TaTi₂SiC₄ [P3m1, trigonal]
functional: LDA
electronic density of states near the Fermi level (within about 0.2 eV): 0.361 states/eV per atom